When rhombohedral intermetallic BaCaPtAl (R3m, rhombohedral) is calculated with r²SCAN+rVV10, the modulus of the calcium nuclear quadrupole coupling e²Qq/h is 0.298 MHz, the max. NQR freq. (Ca) is 0.064 MHz, the main component V_zz of the EFG tensor at Pt is 10.2 ×10²¹ V/m², the Pt quadrupolar asymmetry parameter η_Q is 0.00 and the main component V_zz of the EFG tensor at Al is 3.17 ×10²¹ V/m². When tetragonal intermetallic La2Ni3IrSn4 (P-4m2, tetragonal) is calculated with r²SCAN, the modulus of the iridium nuclear quadrupole coupling e²Qq/h is 196 MHz and the max. NQR freq. (Ir) is 98.1 MHz. We ran r²SCAN+rVV10 on KAuI2Br2 (P21/c) and found that its modulus of the gold nuclear quadrupole coupling e²Qq/h is 108 MHz and its max. NQR freq. (Au) is 55.2 MHz. When orthorhombic Ba4MgO8Sb (Cmmm, orthorhombic) is calculated with r²SCAN, the modulus of the antimony nuclear quadrupole coupling e²Qq/h is 16.8 MHz and the max. NQR freq. (Sb) is 4.93 MHz. We ran r²SCAN on tetragonal intermetallic CrIrPt2 (P4mm, tetragonal) and found that its modulus of the iridium nuclear quadrupole coupling e²Qq/h is 24.2 MHz and its max. NQR freq. (Ir) is 12.1 MHz. We ran r²SCAN+rVV10 on rhombohedral La2IrBr (lanthanum iridium bromide) (R-3m, rhombohedral) and found that its modulus of the iridium nuclear quadrupole coupling e²Qq/h is 308 MHz and its max. NQR freq. (Ir) is 154 MHz. We ran r²SCAN on LaAu2 (I41/amd) and found that its modulus of the gold nuclear quadrupole coupling e²Qq/h is 407 MHz and its max. NQR freq. (Au) is 234 MHz. When monoclinic intermetallic SrCa3Zn (P2_1/m, monoclinic) is calculated with r²SCAN, the modulus of the zinc nuclear quadrupole coupling e²Qq/h is 6.93 MHz and the max. NQR freq. (Zn) is 1.85 MHz. When orthorhombic intermetallic Sr6CuZn (Amm2, orthorhombic) is calculated with r²SCAN, the modulus of the zinc nuclear quadrupole coupling e²Qq/h is 13.7 MHz and the max. NQR freq. (Zn) is 3.87 MHz. We ran r²SCAN on orthorhombic intermetallic Mg2Ir2Al (Immm, orthorhombic) and found that its modulus of the iridium nuclear quadrupole coupling e²Qq/h is 827 MHz and its max. NQR freq. (Ir) is 416 MHz. We ran r²SCAN+rVV10 on orthorhombic CsHgPuSe3 (cesium mercury plutonium selenide) (Cmcm, orthorhombic) and found that its modulus of the mercury nuclear quadrupole coupling e²Qq/h is 183 MHz and its max. NQR freq. (Hg) is 92.3 MHz. When tetragonal SrIr4P3 (strontium iridium phosphide) (P4/mmm, tetragonal) is calculated with r²SCAN, the modulus of the iridium nuclear quadrupole coupling e²Qq/h is 146 MHz and the max. NQR freq. (Ir) is 76.7 MHz.